First-principles data

HfTi2Al5 (space group I4/mmm, #139) | Ziman's formula (on r²SCAN's electron-phonon coupling, with PBEsol's spin-orbit correction) | rise of the phonon-limited resistivity with temperature at 300 K in r2SCAN, with any correction for spin-orbit coupling 0.402 % per K
LaHgAl (space group C2/m) | Ziman's formula (on r²SCAN's electron-phonon coupling, with PBEsol's spin-orbit correction) | rise of the phonon-limited resistivity with temperature at 300 K in r2SCAN, with any correction for spin-orbit coupling 0.352 % per K
MgAuIn (space group F-43m, #216) | Ziman's formula (on r²SCAN's electron-phonon coupling, with PBEsol's spin-orbit correction) | rise of the phonon-limited resistivity with temperature at 300 K in r2SCAN, with any correction for spin-orbit coupling 0.352 % per K
Th3Au (space group Cmcm, #63) | Ziman's formula (on r²SCAN's electron-phonon coupling, with PBEsol's spin-orbit correction) | rise of the phonon-limited resistivity with temperature at 300 K in r2SCAN, with any correction for spin-orbit coupling 0.340 % per K
Ta5W2 (space group R-3m, #166) | Ziman's formula (on r²SCAN's electron-phonon coupling, with PBEsol's spin-orbit correction) | rise of the phonon-limited resistivity with temperature at 300 K in r2SCAN, with any correction for spin-orbit coupling 0.356 % per K
TaReSi (space group P-62m, #189) | Ziman's formula (on r²SCAN's electron-phonon coupling, with PBEsol's spin-orbit correction) | rise of the phonon-limited resistivity with temperature at 300 K in r2SCAN, with any correction for spin-orbit coupling 0.358 % per K
Y3HfN4 (space group Cmmm, #65) | Ziman's formula (on r²SCAN's electron-phonon coupling, with PBEsol's spin-orbit correction) | rise of the phonon-limited resistivity with temperature at 300 K in r2SCAN, with any correction for spin-orbit coupling 0.465 % per K
La4Ir3Ge (space group Pmm2) | Ziman's formula (on r²SCAN's electron-phonon coupling, with PBEsol's spin-orbit correction) | rise of the phonon-limited resistivity with temperature at 300 K in r2SCAN, with any correction for spin-orbit coupling 0.342 % per K
BiSc3Te2 (space group P63/mmc, #194), spin-orbit: if heavy | Ziman's formula (on r²SCAN's electron-phonon coupling, with PBEsol's spin-orbit correction) | rise of the phonon-limited resistivity with temperature at 300 K in r2SCAN, with any correction for spin-orbit coupling 0.364 % per K
Hf4C3O (space group Cmmm) | Ziman's formula (on r²SCAN's electron-phonon coupling, with PBEsol's spin-orbit correction) | rise of the phonon-limited resistivity with temperature at 300 K in r2SCAN, with any correction for spin-orbit coupling 0.456 % per K
fluorite-type PtSn2 (space group Fm-3m, #225) | Ziman's formula (on r²SCAN's electron-phonon coupling, with PBEsol's spin-orbit correction) | rise of the phonon-limited resistivity with temperature at 300 K in r2SCAN, with any correction for spin-orbit coupling 0.344 % per K
Sr4Pd3Hg (space group Pmm2, #25) | Ziman's formula (on r²SCAN's electron-phonon coupling, with PBEsol's spin-orbit correction) | rise of the phonon-limited resistivity with temperature at 300 K in r2SCAN, with any correction for spin-orbit coupling 0.341 % per K